Simulation summary

rev-vdW-DF2//r2SCAN+rVV10 predicts that the reaction MoO2Cl2 → MoO2Cl* + Cl* at a full inhibitor layer of 3-hexyne (bound by hexyne → C6H9* + H*; 2.6 per nm²), less one molecule per cell, on bare C54-TiSi2(001) (1.57 nm² cell) (remark: not checked against measurements; its electronic state is in doubt; the slab has a lower form) has an ETS − E(separated reactants) of -3.18 eV, an Ea from the adsorbed state of 1.22 eV and a ΔE, separated reactants → adsorbed products of -3.44 eV. B3LYP-D4/C-PCM with no outer waters gives [Ir(NH3)6]⁴⁺(aq) (octahedral, spin multiplicity 2) a highest harmonic vibrational frequency of 3510 cm⁻¹.